Computed values

1. CuRuCoNi in F-43m: vdW-DF-cx electronic DOS in a window of about ±0.2 eV centered on the Fermi energy 1.550 states/eV per atom, Fermi velocity averaged over the Fermi surface 1.364 10⁵ m/s, spin polarization around the Fermi energy -22.41 %, maximum site-projected spin moment 1.810 μB
2. PtNi3Al4 in Cmmm: DFT-PBEsol electronic DOS in a window of about ±0.2 eV centered on the Fermi energy 0.370 states/eV per atom
3. Cu₃Pt in Pm3̄m, #221: DFT-r2SCAN electronic DOS in a window of about ±0.2 eV centered on the Fermi energy 0.413 states/eV per atom
4. Cs₃As in P6₃/mmc, #194: r2SCAN+D4 (remark: doubtful) electronic DOS in a window of about ±0.2 eV centered on the Fermi energy 0.164 states/eV per atom
5. Ti₂SiGe in Pmmm, #47, +1% biaxial strain in the (001) plane: DFT-r2SCAN electronic DOS in a window of about ±0.2 eV centered on the Fermi energy 0.532 states/eV per atom
6. Zn₃LaSi₂ in P6/mmm, #191: DFT (LDA) electronic DOS in a window of about ±0.2 eV centered on the Fermi energy 0.454 states/eV per atom
7. PdCoMn₂ in P4/mmm, #123: DFT (LDA) electronic DOS in a window of about ±0.2 eV centered on the Fermi energy 0.980 states/eV per atom, Fermi velocity averaged over the Fermi surface 2.788 10⁵ m/s, spin polarization around the Fermi energy 27.24 %, maximum site-projected spin moment 3.095 μB
8. NbVC₂ in P4/mmm, #123, on the lattice of TaNbC2: DFT-PBEsol electronic DOS in a window of about ±0.2 eV centered on the Fermi energy 0.593 states/eV per atom, Fermi velocity averaged over the Fermi surface 4.546 10⁵ m/s, GH 172.7 GPa, E_VRH 409.8 GPa, elastic stiffness constant C11 447.5 GPa, elastic stiffness constant C12 120.5 GPa
9. BiPbMnSr in I4/mmm, #139: DFT-PBEsol (remark: not the ground state) electronic DOS in a window of about ±0.2 eV centered on the Fermi energy 0.894 states/eV per atom, spin polarization around the Fermi energy -22.01 %, maximum site-projected spin moment 3.680 μB
10. Sn₂Cu₃Ag₃ in Pm, #6, +4.5% shear strain between [010] and [100]: DFT-PBEsol electronic DOS in a window of about ±0.2 eV centered on the Fermi energy 0.288 states/eV per atom, energy relative to the unstrained structure 4.075 meV/atom, σ_shear 1.781 GPa
11. ZnCo₆GeC₂ in P4/mmm, #123, +1.6% biaxial strain in the (001) plane: DFT (LDA) (remark: doubtful) electronic DOS in a window of about ±0.2 eV centered on the Fermi energy 0.584 states/eV per atom
12. Ba₃N in P6₃/mcm, #193, +0.5% uniaxial strain along [0001]: PW91 electronic DOS in a window of about ±0.2 eV centered on the Fermi energy 0.778 states/eV per atom